Compound & Symmetry & System & Functional & Specific surface energy [J m-2] \\
\hline
Ti5Sn & Cmmm & (100) surface, 8.0 Å film & DFT-PBEsol & 1.84 \\